Computed values

[HSE] HfZrO4 (Pc), Sc on Hf's site next to Si on Hf's site, polar orthorhombic phase, Hf and Zr in alternate (001) planes, charge 0, spin 1/2, about C1 symmetry, nucleus: Zr with 7 O at 2.04 to 2.34 Å, 3.53 Å from the atom with the most spin (remark: a lower, rearranged state exists; the isotropic part is numerically unsure by about 3 MHz; the isotropic part lacks core polarization): zirconium-91 principal hyperfine coupling (smallest in magnitude) = 2.94 MHz, ⁹¹Zr hyperfine interaction tensor eigenvalue of second-largest magnitude = 3.32 MHz, ⁹¹Zr principal hyperfine coupling constant of largest magnitude = 3.66 MHz
[HSE] m-zirconium dioxide, complex formed by a Sc-for-Zr substitution and H at an interstitial site (Sc(Zr)–H(i)), charge -1, spin 1/2, about C1 symmetry, nucleus: Zr with 7 O at 2.13 to 2.26 Å, with the most spin (remark: hardly checked against measurements for such a metal; this charge is never the stable one; much of the isotropic part may be the PAW potential's error; the isotropic part is numerically unsure by about 3 MHz; the orbital term is left out, and may be large; the isotropic part lacks core polarization): zirconium-91 principal hyperfine coupling (smallest in magnitude) = 50.6 MHz, ⁹¹Zr hyperfine interaction tensor eigenvalue of second-largest magnitude = 75.4 MHz, ⁹¹Zr principal hyperfine coupling constant of largest magnitude = 93.6 MHz